First-principles data

a single Ti adatom on α-cristobalite SiO2(101) with 4.9 single silanols per nm² (unreacted with the surface) was studied in rev-vdW-DF2 (remark: the same calculation in r2SCAN+rVV10 missed its lab check), where its adatom binding energy E_b, free-atom reference (positive = bound) equals 1.23 eV. Within rev-vdW-DF2, a single Ag adatom on clean α-Al2O3(0001) (unreacted with the surface) (remark: the same calculation in r2SCAN+rVV10 missed its lab check) is found to have an adatom binding energy E_b, free-atom reference (positive = bound) of 0.65 eV. Within DFT (PBEsol), a single nickel adatom on bare TiN(111) ending in Ti (unreacted with the surface) (remark: the same calculation in r2SCAN+rVV10 missed its lab check; the program warned about an electronic state; the slab's magnetism may be an artefact) is found to have an adatom binding energy E_b, free-atom reference (positive = bound) of 5.20 eV. Within r2SCAN+rVV10, a single Rh adatom on monolayer h-BN (unreacted with the surface) (remark: this method missed its lab check) is found to have an adatom binding energy E_b, free-atom reference (positive = bound) of 1.00 eV.